First-principles data

Cs2OsO2F4 [No. 139] | r2SCAN+rVV10 | largest Brillouin scattering figure of merit n⁷p²/ρv 193.5 10⁻⁹ m² s/kg | pressure coefficient of the mean refractive index 25.80 10⁻³ per GPa | highest photoelastic stress coefficient 6.11 per TPa | maximum acousto-optic figure of merit M2 for longitudinal waves 20.7 10⁻¹⁵ s³/kg
TlTaCl6 [No. 15] | r2SCAN+rVV10 | largest Brillouin scattering figure of merit n⁷p²/ρv 913.3 10⁻⁹ m² s/kg | pressure coefficient of the mean refractive index 62.98 10⁻³ per GPa | highest photoelastic stress coefficient 66.66 per TPa | maximum acousto-optic figure of merit M2 for longitudinal waves 129.5 10⁻¹⁵ s³/kg
RbAlSiTe4 [Ama2] | r2SCAN+rVV10 | largest Brillouin scattering figure of merit n⁷p²/ρv 3257 10⁻⁹ m² s/kg | pressure coefficient of the mean refractive index 112.09 10⁻³ per GPa | highest photoelastic stress coefficient 110.94 per TPa | maximum acousto-optic figure of merit M2 for longitudinal waves 379.5 10⁻¹⁵ s³/kg
In2SeS2 [No. 109] | r2SCAN+rVV10 | largest Brillouin scattering figure of merit n⁷p²/ρv 920.4 10⁻⁹ m² s/kg | pressure coefficient of the mean refractive index 43.13 10⁻³ per GPa | highest photoelastic stress coefficient 29.09 per TPa | maximum acousto-optic figure of merit M2 for longitudinal waves 52.9 10⁻¹⁵ s³/kg